Computed values

With DFT-PBEsol, we obtain for 2H-SiC (No. 186) a theoretical largest spacing between adjacent energy levels near the Fermi level of 2.150 eV and a theoretical energy gap between occupied and unoccupied states of 2.150 eV. When it is measured, the band gap is 3.2 eV (2H).
Calculations on the (100) surface of VTiO4 (Cmmm) (13.0 Å film) with MACE-MPA-0 (machine-learned potential) yield an E_surf of 0.2 J/m^2.
Calculations on an isolated sheet of Bi5SbSe9 with optB88-vdW yield an EA of 5.2 eV.
With DFT-HSE06, we obtain for an isolated sheet of ScBiSb2Se2Te4 (remark: doubtful: it includes the strain energy of another functional's geometry) a mixing energy relative to isostructural BiSb3Se2Te4 and BiSc3Se2Te4 sheets of -27.77 meV per atom.